First-principles data

Ba2Fe11Ge2O22 in P-3m1 was studied in r2SCAN+U, where its minimum Ge–O interatomic distance equals 1.76 Å, its minimum Fe–O interatomic distance equals 1.89 Å and its minimum Ba–O interatomic distance equals 2.94 Å.
LaRuGeF in P4/nmm was studied in r²SCAN, where its minimum Ru–Ge interatomic distance equals 2.44 Å and its minimum La–F interatomic distance equals 2.60 Å.
Within r2SCAN+rVV10, PbH2 in P4/nmm is found to have a H–H nearest-neighbor distance of 0.75 Å and a Pb–Pb nearest-neighbor distance of 3.36 Å.
Within r2SCAN+U, TlCeBr₄ in C2/c is found to have a minimum Ce–Br interatomic distance of 2.84 Å and a minimum Tl–Br interatomic distance of 3.27 Å.
Sc4Ag3 in I4/mmm was studied in r²SCAN, where its minimum Sc–Ag interatomic distance equals 2.87 Å.
Within r²SCAN, LaPdIn5 in P4/mmm is found to have a minimum Pd–In interatomic distance of 2.81 Å, an In–In nearest-neighbor distance of 2.99 Å and a minimum La–In interatomic distance of 3.33 Å.
Within r²SCAN, TaFeZn in R-3m is found to have a Fe–Fe nearest-neighbor distance of 2.37 Å, a Zn–Zn nearest-neighbor distance of 2.44 Å, a minimum Fe–Zn interatomic distance of 2.47 Å and a minimum Ta–Fe interatomic distance of 2.80 Å.
Within r²SCAN, SrLa₂GeN₄ in Cmcm is found to have a minimum Ge–N interatomic distance of 1.83 Å, a minimum La–N interatomic distance of 2.46 Å and a minimum Sr–N interatomic distance of 2.90 Å.